cubic CoFeSiTi (space group F-43m) / DFT-PBEsol / volume 11 Å³ per atom
tetragonal Au2SbSn (space group P4/mmm), uniaxial [110] strain of +1.6% / MS-PBEl / volume 23 Å³ per atom